According to r2SCAN meta-GGA, BaAg₄Cu₃F₁₂ [Im3̄] (remark: has imaginary modes; without LO-TO splitting) has a highest phonon wavenumber at q = 0 (without LO–TO splitting) of 476 1/cm.

According to r²SCAN+rVV10, K₃AsSe₃ [P2₁3] (remark: without LO-TO splitting) has a highest phonon wavenumber at q = 0 (without LO–TO splitting) of 250 1/cm.